DFT results

clean Cu(111), reaction SiH3(NiPr2) → SiH3* + NiPr2* (dissociative adsorption), 0.88 nm² simulation cell
functional: r2SCAN+rVV10
Si-N distance at the transition state (a bond that the reaction breaks): 2.82 Å
lower bound on the transition state's imaginary frequency: 161 cm-1